Calculated properties

Crystal, Space group, Case, Method, Remark, Result, experiment
Ti2WAl2, C2/m, +2.4% biaxial strain in the (001) plane, PET-OMat-S (machine-learned potential), -, volume 16.6 Å³/atom, -
Li3AuI4, Amm2, -, r²SCAN+SOC, -, calculated smallest direct gap 1.877 eV, -
TaNb2Cr2N5, Imm2, at 15 GPa, HISS, -, net magnetic moment 0.47 μB/atom, -
Y5NiTe4, I4/m, -, MACE-MPA-0 (machine-learned potential), -, lowest optical phonon at the zone centre (negative if imaginary) 54.13 cm⁻¹, -
zinc-blende SiGe, F-43m, -, r²SCAN, -, density 3.926 g/cm³; mean distance to the nearest neighbour 2.401 Å; lattice constant a 5.544 Å; mean distance from the Si site to its 4 nearest neighbours 2.401 Å, -
MgAl2O4 spinel, -, +1.5% uniaxial strain along [111], DSH, -, calculated band gap 8.86 eV, -
Zr4O4TeS3, I4mm, -, SevenNet-0+D3(BJ) (machine-learned potential), -, volume 16.1 Å³/atom, -
Ni4Ag5, I4/mmm, on the lattice of Ni4Cu5, PBEsol+DMFT, -, largest lasting moment of a d shell in the paramagnet 0.169 μB; largest instantaneous moment of a d shell 0.949 μB; mass enhancement of the quasiparticles 1.721, -
beta-O, -, -, HSE06+D3(BJ), -, volume 19.5 Å³/atom, -
Ba2Au4InSi3, P-4m2, -, GGA-PBEsol, -, lowest optical phonon at the zone centre (negative if imaginary) 38.32 cm⁻¹, -
VNi2Zn3, P4/mmm, on the lattice of NbNi2Zn3, AM05, -, density of states within about 0.2 eV of the Fermi level 0.625 states/eV per atom, -
SnS, P21/m, -, TM, -, calculated band gap 0.31 eV, "SnS (orthorhombic, Pnma): band gap = 1.08 eV (single crystal, 300 K, indirect, optical absorption)"
KHCl2, R-3m, -, PET-OMat-S+D3(BJ) (machine-learned potential), -, volume 30.4 Å³/atom, -
Y3Pt2Au3, P-62m, -, BEEF-vdW, -, formation energy -1.00 eV/atom, -
Li3NbS2Se2, Cmm2, -0.8% biaxial strain in the (100) plane, r²SCAN, -, volume 28.7 Å³/atom, -
Al2SnO5, Pnnm, -, SevenNet-0+D3(BJ) (machine-learned potential), -, volume 12.6 Å³/atom, -
WTe2, P-6m2, -0.5% biaxial strain in the (0001) plane, rev-vdW-DF2, -, "energy relative to the unstrained cell 0.629 meV/atom; mean in-plane stress, positive in tension -0.745 GPa", -
SrAgAsS4, I-4, -, r²SCANh, -, calculated smallest direct gap 2.891 eV, -
RuNi6Ag3, P3m1, -, MACE-MPA-0 (machine-learned potential), -, bulk modulus 150 GPa, -
TaW2BC, Pmc21, -, MACE-MPA-0 (machine-learned potential), -, volume 11.6 Å³/atom, -
Ti4Nb4Ta4CoCu3, P-43m, -, GGA-PBEsol, -, net magnetic moment 0.06 μB/atom, -
CaCoIn, Pnma, at 1.5 GPa, r²SCAN, -, longest distance from Ca to its first shell of neighbours 3.269 Å; change in volume -2.159 %, -
W2Ru5, R-3m, -, DFT-LDA, -, calculated band gap 0.00 eV, -
ZrSn2S4Se2, C2/m, -, rev-vdW-DF2, doubtful: the gap is so narrow that the bands may be inverted, mean electron effective mass 0.80 m_e, -
SnInO4, I-4m2, -2.4% biaxial strain in the (110) plane, r²SCAN, -, "density of states within about 0.2 eV of the Fermi level 1.085 states/eV per atom; energy relative to the unstrained cell 5.285 meV/atom; mean in-plane stress, positive in tension -2.353 GPa", -
Ba2HFBr2, P-4m2, -, HSE, -, mean electron effective mass 0.52 m_e, -
Sc4IrCu3, I4/mmm, I4/mmm order with 42% unlike pairs, r²SCAN, -, formation energy -0.52 eV/atom, -
MnMoSe3Te, Pm, -, HSE, doubtful, calculated band gap 0.00 eV, -
In3Ga3PAs5, R3, -0.5% uniaxial strain along [0001], vdW-DF2, -, volume 28.5 Å³/atom, -
HfMo2Mn, F-43m, -, PET-OMat-S (machine-learned potential), -, bulk modulus 192 GPa, -
Ti3MoCu3, R3m, -, r²SCAN, -, formation energy 0.15 eV/atom, -
PtTl2F6, P-3m1, -, DFT-LDA, -, bulk modulus 56 GPa, -